crystal	system	method	remark	result
Ni(CO)₄/HCHO thermal ALD process for Ni on Ni(111)	doses: 10 Pa for 2 s then 100 Pa for 10 s, with 5 s purges	a mean-field microkinetic model on RPBE//rev-vdW-DF2 (worse than guessing on published processes)	this model missed its lab check; the model has no sink for the precursor's carbon, so any that stays limits growth; saturation is unsure, as dense layers rebuild the surface; unlimited, CVD-like growth from an endless supply of gas, with solid C favoured	net GPC (Ni, 100 °C) 740 atoms/nm²; net GPC (Ni, 200 °C) 80000 atoms/nm²; net GPC (Ni, 300 °C) 170000 atoms/nm²; net GPC (Ni, 400 °C) 160000 atoms/nm²
Ni₂Si thermal ALD recipe (substrate: Ni-terminated δ-Ni₂Si(100), axis convention: b < a < c, pulse order: Ni(CO)₄, SiH₄, H₂)	doses: 10 Pa for 2 s then 100 Pa for 10 s then 100 Pa for 10 s, with 5 s purges	a mean-field microkinetic model on rev-vdW-DF2 (worse than guessing on published processes)	this model missed its lab check; growth from the precursor alone may be false; the model has no sink for the precursor's carbon, so any that stays limits growth; saturation is unsure, as dense layers rebuild the surface; unlimited, CVD-like growth from an endless supply of gas, off the film's composition, with solid SiO2 favoured	net GPC (Ni, 100 °C) 1700 atoms/nm²; net GPC (Si, 100 °C) 3400 atoms/nm²
NiAl thermal ALD on Al/Ni-terminated NiAl(110) using Ni(CO)₄ followed by AlH₃(N(CH₃)₃)	doses: 10 Pa for 2 s then 100 Pa for 10 s, with 5 s purges	a mean-field microkinetic model on r2SCAN+rVV10//rev-vdW-DF2 (worse than guessing on published processes)	this model missed its lab check; growth from the precursor alone may be false; the model has no sink for the precursor's carbon, so any that stays limits growth; unlimited, CVD-like growth from an endless supply of gas, off the film's composition, with solid C favoured	net GPC (Ni, 100 °C) 3.5 atoms/nm²
thermal ALD of NiSi on Ni/Si-terminated NiSi(010) (axes b < a < c) from Ni(EtCp)2, then SiHCl3, then H2	doses: 10 Pa for 2 s then 100 Pa for 10 s then 100 Pa for 10 s, with 5 s purges	a mean-field microkinetic model on rev-vdW-DF2 (worse than guessing on published processes)	this model missed its lab check; growth from the precursor alone may be false; the model has no sink for the precursor's carbon, so any that stays limits growth; some by-products' volatility is assumed; saturation is unsure, as dense layers rebuild the surface; no growth of NiSi, with solid C favoured; that may be false, as this functional puts deposition too far uphill; not yet steady	net GPC (Ni, 200 °C) 0.066 atoms/nm²; net GPC (Si, 200 °C) 0.033 atoms/nm²